Task: estimate the DFT-LDA result for the rutile polymorph of TiO$_{2}$ ((110) film strained 25% of the way to the lattice of RhO2, space group Cmmm, the ideal rutile cell's axes a ≤ b, single domain at 0 K and fixed strain) (remark: the same calculation in r2SCAN+rVV10 missed its lab check; undoped rutile TiO2 comes out much too soft).
Answer: mean static permittivity 342, static permittivity normal to the film 274, static permittivity along a 235, static permittivity along b 235 and static permittivity along c 560

Q: What does DFT (PBEsol) give for a superlattice built from repeated rutile TiO$_{2}$/HfO$_{2}$ (001) bilayers (1 and 1 cation planes in turn, stress-free, space group Cmm2, the ideal rutile cell's axes a ≤ b, single domain at 0 K and fixed strain) (remark: the same calculation in r2SCAN+rVV10 missed its lab check; the cell is polar, so this may be a frozen ferroelectric's response; its symmetry isn't settled; undoped rutile TiO2 comes out much too soft)?
A: The mean static permittivity is 34.8, the static permittivity normal to the layers is 28.7, the static permittivity along a is 37.9, the static permittivity along b is 37.9 and the static permittivity along c is 28.7.

Q: What does DFT (PBEsol) give for SrHfO$_{3}$ (perovskite, 8 f.u.) with Ga-for-Hf substitution (×2) and O vacancy (×1) (lowest arrangement found, stress-free, space group Amm2, pseudocubic axes a ≤ b ≤ c, single domain at 0 K and fixed strain) (remark: the same calculation in r2SCAN+rVV10 missed its lab check; the cell is polar, so this may be a frozen ferroelectric's response; its symmetry isn't settled)?
A: The mean static permittivity is 31.1, the static permittivity along a is 31.2, the static permittivity along b is 31.2 and the static permittivity along c is 30.9.

Q: What does DFT-LDA give for (Al,Si):HfO$_{2}$, tetragonal P42/nmc, 12.5% Al plus 6.25% Si cation-site substitution with compensating vacancies on 3.12% of O sites (zero pressure, one Hf$_{26}$Al$_{4}$Si$_{2}$O$_{62}$ SQS) (remark: the same calculation in r2SCAN+rVV10 missed its lab check; the tetragonal cell is distorted, and is tetragonal only on average)?
A: The mean static permittivity (at fixed strain) is 26.9, the lowest principal static permittivity (at fixed strain) is 21.2, the middle principal static permittivity (at fixed strain) is 26.4 and the highest principal static permittivity (at fixed strain) is 33.1.

Task: estimate the r2SCAN meta-GGA result for P42/nmc-phase HfO$_{2}$ whose cation sites are 3.12% Be and whose O sites are 1.56% vacant, the vacancies compensating the dopant (coherent with the (111) plane of the polar phase at 0% biaxial strain, in its own most stable orientation, one SQS supercell (Hf$_{31}$BeO$_{63}$)) (remark: the same calculation in r2SCAN+rVV10 missed its lab check; the tetragonal cell is distorted, and is tetragonal only on average; linear only in small fields; the atoms moved further after the cell was relaxed, which leaves some stress).
Answer: mean static permittivity (at fixed strain) 31.0, static permittivity normal to the film (at fixed strain, with its fourfold axis at about 55° to the film's normal) 28.3, lowest principal static permittivity (at fixed strain) 20.1, middle principal static permittivity (at fixed strain) 33.5 and highest principal static permittivity (at fixed strain) 39.5

Q: What does DFT (PBEsol) give for P42/nmc-phase ZrO$_{2}$ whose cation sites are 6.25% Mg and whose O sites are 3.12% vacant, the vacancies compensating the dopant (zero pressure, one Zr$_{30}$Mg$_{2}$O$_{62}$ SQS) (remark: the same calculation in r2SCAN+rVV10 missed its lab check)?
A: The mean static permittivity (at fixed strain) is 43.9, the lowest principal static permittivity (at fixed strain) is 22.3, the middle principal static permittivity (at fixed strain) is 52.2 and the highest principal static permittivity (at fixed strain) is 57.3.

Q: What does DFT-LDA give for a (111) superlattice of perovskite SrTiO3 and CaTiO3 (1 and 3 cation planes in turn, stress-free, space group P21, pseudocubic axes a ≤ b ≤ c, single domain at 0 K and fixed strain) (remark: the same calculation in r2SCAN+rVV10 missed its lab check; functionals disagree on how polar it is; the cell is polar, so this may be a frozen ferroelectric's response; omits the quantum motion that keeps real SrTiO3 non-polar)?
A: The mean static permittivity is 198, the static permittivity normal to the layers is 206, the static permittivity along a is 193, the static permittivity along b is 201 and the static permittivity along c is 201.

Q: What does DFT (PBEsol) give for tetragonal (P42/nmc) Hf0.5Zr0.5O2 with Y on 6.25% of the cation sites and compensating vacancies on 1.56% of the O sites (clamped to the polar phase's (001) plane at -2% biaxial strain, in its own lowest orientation, one quasi-random Hf15Zr15Y2O63 cell) (remark: the same calculation in r2SCAN+rVV10 missed its lab check)?
A: The mean static permittivity (at fixed strain) is 38.5, the static permittivity normal to the film (at fixed strain, with its fourfold axis in the film's plane) is 47.3, the lowest principal static permittivity (at fixed strain) is 22.2, the middle principal static permittivity (at fixed strain) is 44.3 and the highest principal static permittivity (at fixed strain) is 49.1.

Q: What does r2SCAN meta-GGA give for tetragonal (P42/nmc) HfO2 with Pb on 9.38% of the cation sites and compensating vacancies on 4.69% of the O sites (stress-free, one quasi-random Hf29Pb3O61 cell) (remark: the same calculation in r2SCAN+rVV10 missed its lab check; the tetragonal cell is distorted, and is tetragonal only on average)?
A: The mean static permittivity (at fixed strain) is 28.6, the lowest principal static permittivity (at fixed strain) is 23.9, the middle principal static permittivity (at fixed strain) is 29.4 and the highest principal static permittivity (at fixed strain) is 32.6.

Q: What does r²SCAN+rVV10 with PBEsol's Born charges and ε∞ give for BaTiO$_{3}$ with the perovskite structure ((001) film clamped to the lattice of SrRuO3, space group P4mm, pseudocubic axes a ≤ b, single domain at 0 K and fixed strain) (remark: this method missed its lab check; the cell is polar, so this may be a frozen ferroelectric's response)?
A: The mean static permittivity is 111, the static permittivity normal to the film is 20.1, the static permittivity along a is 156, the static permittivity along b is 156 and the static permittivity along c is 20.1.

Task: estimate the r2SCAN meta-GGA result for P21/c HfO$_{2}$ with 6.25% of the cations replaced by Sc, charge-balanced by O vacancies at 1.56% site concentration (coherent with the (111) plane of the polar phase at -2% biaxial strain, in its own most stable orientation, one SQS supercell (Hf$_{30}$Sc$_{2}$O$_{63}$)) (remark: not checked against measurements; the monoclinic phase is strongly distorted).
Answer: mean static permittivity (at fixed strain) 20.5, static permittivity normal to the film (at fixed strain, with its long axis at about 55° to the film's normal, its twofold axis at about 55° to the film's normal and the normal within its acute angle) 20.6, mean optical permittivity 4.52, lowest principal static permittivity (at fixed strain) 14.9, middle principal static permittivity (at fixed strain) 20.1 and highest principal static permittivity (at fixed strain) 26.5

Task: estimate the r²SCAN+rVV10 result for P21/c Hf$_{0.5}$Zr$_{0.5}$O$_{2}$ with 18.8% of the cations replaced by Sm, charge-balanced by O vacancies at 4.69% site concentration (zero pressure, one Hf$_{13}$Zr$_{13}$Sm$_{6}$O$_{61}$ SQS).
Answer: mean static permittivity (at fixed strain) 18.3, lowest principal static permittivity (at fixed strain) 16.2, middle principal static permittivity (at fixed strain) 19.0 and highest principal static permittivity (at fixed strain) 19.9